Simulation summary

formula, space group, method, avg. 1NN shell distance (Ag site) [Å]
Ag2HISe, "P21/m, No. 11", r2SCAN, 2.851